Computed values

Q: What does rev-vdW-DF2 give for solid Fe(C7H7O)2 (C7H7O has SMILES CC([O-])=C1C=CC=C1) (molecular solid, space group: P21/c, formula units per primitive cell: 4)?
A: The mean Fe-C bond length is 2.038 Å, the shortest intermolecular O-H contact is 2.37 Å, the shortest intermolecular C-C contact is 3.31 Å, the shortest intermolecular H-H contact is 2.21 Å and the shortest intermolecular Fe-C contact is 4.39 Å.